{"formula": "alumina", "sg": "R-3", "case": "+1.6% biaxial strain in the (0001) plane", "xc": "PBEsol", "lattice constant a [Å]": 4.910, "lattice constant c [Å]": 13.39, "density [g/cm³]": 3.634, "mean distance to the nearest neighbour [Å]": 1.879, "shortest distance from O to its first shell of neighbours [Å]": 1.864, "longest distance from O to its first shell of neighbours [Å]": 2.032, "experimental value": "unstrained Al2O3 (hexagonal-rhombohedral, R-3c): density = 3.99 g/cm³ (ceramic)"}
{"formula": "InSc3O6", "sg": "Cm", "case": "+3.6% biaxial strain in the (010) plane", "xc": "PBE", "lattice constant a [Å]": 12.43, "lattice constant b [Å]": 3.146, "lattice constant c [Å]": 7.089, "density [g/cm³]": 4.320, "mean distance to the nearest neighbour [Å]": 2.087, "shortest distance from O to its first shell of neighbours [Å]": 2.024}
{"formula": "Fe5Co2MnNi2", "sg": "P4/mmm", "case": "at 6 GPa", "xc": "PBE", "lattice constant a [Å]": 2.864, "lattice constant c [Å]": 13.58, "density [g/cm³]": 8.491, "mean distance to the nearest neighbour [Å]": 2.430, "mean distance from the Mn site to its 14 nearest neighbours [Å]": 2.605}
{"formula": "Ti2Mo2C3Si", "sg": "P63/mmc", "xc": "PBE", "lattice constant a [Å]": 3.075, "lattice constant c [Å]": 22.82, "density [g/cm³]": 6.252, "mean distance to the nearest neighbour [Å]": 2.200, "shortest distance from Ti to its first shell of neighbours [Å]": 2.089, "longest distance from Ti to its first shell of neighbours [Å]": 2.089}
{"formula": "PbWSe4", "sg": "P2/m", "xc": "rev-vdW-DF2", "lattice constant a [Å]": 5.734, "lattice constant b [Å]": 3.531, "lattice constant c [Å]": 7.326, "density [g/cm³]": 7.954, "mean distance to the nearest neighbour [Å]": 2.597, "β of the conventional cell [°]": 95.65}
{"formula": "Zn3Sn5O8", "sg": "P4mm", "xc": "PBE+D3(BJ)", "lattice constant a [Å]": 3.894, "lattice constant c [Å]": 17.90, "density [g/cm³]": 5.616, "mean distance to the nearest neighbour [Å]": 2.145}
{"formula": "TiTaNb2Co8", "sg": "R3m", "case": "+1.5% biaxial strain in the (0001) plane", "xc": "r2SCAN", "lattice constant a [Å]": 4.770, "lattice constant c [Å]": 22.80, "density [g/cm³]": 9.824, "mean distance to the nearest neighbour [Å]": 2.463, "shortest distance from Nb to its first shell of neighbours [Å]": 2.673, "longest distance from Nb to its first shell of neighbours [Å]": 2.965}
{"formula": "LiMn4O8", "sg": "R-3m", "case": "-1% uniaxial strain along [0001]", "xc": "PBEsol", "lattice constant a [Å]": 5.639, "lattice constant c [Å]": 14.88, "density [g/cm³]": 4.312, "mean distance to the nearest neighbour [Å]": 1.922, "shortest distance from O to its first shell of neighbours [Å]": 1.892, "longest distance from O to its first shell of neighbours [Å]": 1.926}
{"formula": "CsHClF", "sg": "Ima2", "case": "-1.5% biaxial strain in the (010) plane", "xc": "PBEsol", "lattice constant a [Å]": 8.201, "lattice constant b [Å]": 7.005, "density [g/cm³]": 3.305, "mean distance to the nearest neighbour [Å]": 1.747}
{"formula": "Pb2ZnTe3", "sg": "I4/mmm", "xc": "PBE", "lattice constant a [Å]": 4.559, "lattice constant c [Å]": 18.59, "density [g/cm³]": 7.418, "mean distance to the nearest neighbour [Å]": 2.919}
{"formula": "GeSi2C2", "sg": "R3m", "case": "at 6 GPa", "xc": "rev-vdW-DF2", "lattice constant a [Å]": 2.865, "lattice constant c [Å]": 51.46, "density [g/cm³]": 4.163, "mean distance to the nearest neighbour [Å]": 1.891, "shortest distance from Si to its first shell of neighbours [Å]": 1.798, "longest distance from Si to its first shell of neighbours [Å]": 1.952}
{"formula": "W5Ge3Si7", "sg": "Fmm2", "case": "+2.25% biaxial strain in the (001) plane", "xc": "PBE", "lattice constant a [Å]": 4.722, "lattice constant b [Å]": 23.61, "lattice constant c [Å]": 7.926, "density [g/cm³]": 10.03, "mean distance to the nearest neighbour [Å]": 2.613, "shortest distance from Ge to its first shell of neighbours [Å]": 2.591}